Simulation summary

DFT-r2SCAN run on Ca₂BiCrO₆ [Cmc2₁], bands: r2scan finished: frontier d-electron bandwidth W = 0.21 eV, t_max (frontier d bands) = 0.026 eV, variation in orbital energy among the frontier d orbitals = 0.06 eV
DFT-r2SCAN run on BiMgCrO₅ [P2₁/c], bands: r2scan finished: frontier d-electron bandwidth W = 0.62 eV, t_max (frontier d bands) = 0.113 eV, variation in orbital energy among the frontier d orbitals = 0.05 eV